Computed values

Formula, System, Method, Remark, "O 1s binding energy shift without final-state effects, relative to the O average in the defect-free film [eV]", "O 1s binding energy shift without final-state effects, relative to the same atom in the absence of the defect [eV]"
a-InGaZnO4 at a low density of 5.53 g/cm³, "O atom (bonded to 1 In, 1 Ga and 2 Zn; 3.06 Å from the defect) at an O vacancy holding one H (charge +1; as H on metal; the missing O was bonded to 2 In and 1 Ga; nearest metals In at 2.1 Å, In at 2.2 Å, Ga at 2.9 Å, Zn at 3.8 Å and Zn at 4.1 Å)", r2SCAN, "not checked against measurements; a learned potential made the glass; without the cell's charged background, about 0.2 eV higher per unit of positive charge; with the core hole its sign may differ", 0.40, 0.08